Simulation summary

1. F-terminated Si(110) (one F per surface Si atom), etch step (*Si)(*SiF)2SiF + HF(g) → (*SiF)2SiF2 + *SiH (HF breaking the Si-Si back bond), simulation cell of 1.25 nm²: RPBE//r²SCAN+rVV10 (remark: r2SCAN+rVV10 missed its lab check on barriers) activation energy E_a with respect to the adsorbed reactant state 1.77 eV, E(TS) − E(separated reactants) 1.84 eV, backward barrier 2.24 eV, E_a,overall (largest value of later-state energy minus earlier-state energy) 1.84 eV
2. methylated amorphous SiO2 with 2.8 Si-CH3/nm² and 1.4 OH/nm² (model of SiOCH), reaction C2H3O2* + H* → AcOH at a full inhibitor layer of acetic acid (bound by AcOH + OH* → C2H3O2* + H2O; 0.7 per nm²), A = 1.45 nm² per cell: r²SCAN+rVV10 (remark: this method missed its lab check on layers' densities and losses; a lower path may exist; one patch of a glass that a learned potential made; the products lie above the transition state; the saddle may be that of another motion; the slab may have a lower form) activation energy 0.88 eV